We ran PBEsol on HSE06 geometries on a pair made of the O self-interstitial and the O self-interstitial in hafnium dioxide (Pca21, #29) (charge -1, spin 1/2, about C1 symmetry, nucleus: O with 1 O at 2.01 Å and 3 Hf at 2.05 to 2.29 Å, part of the defect, 2.01 Å from the atom with the most spin) (remark: this charge is never the stable one; the electron may be partly the host's own) and found that its isotropic hyperfine parameter a for ¹⁷O is -64.1 MHz, its anisotropic part b of the ¹⁷O hyperfine interaction (A∥ = a_iso + 2b) is -56.7 MHz, its ¹⁷O quadrupole coupling constant is -5.61 MHz and its net spin within the atom's Voronoi cell is 0.354 electrons.

When a pair made of Zn substituting for Al and Zn substituting for Al in corundum (aluminium oxide) (charge +1, spin 3/2, about C1 symmetry, nucleus: O with 2 Al at 1.87 to 1.95 Å and 2 Zn at 1.99 to 2.05 Å, with the most spin) is calculated with PBEsol on HSE06 geometries (remark: the ground state is unsure), the isotropic hyperfine parameter a for ¹⁷O is -4.28 MHz, the anisotropic part b of the ¹⁷O hyperfine interaction (A∥ = a_iso + 2b) is -14.3 MHz, the ¹⁷O quadrupole coupling constant is -5.78 MHz and the net spin within the atom's Voronoi cell is 0.349 electrons.